Task: estimate the ωB97X-D3(BJ) result for gaseous SnMe3(O2CH)⁻ (doublet, rearranged, anion of: (formato)trimethyltin).
Answer: shortest d(Sn–C) 2.162 Å and shortest d(Sn–O) 2.395 Å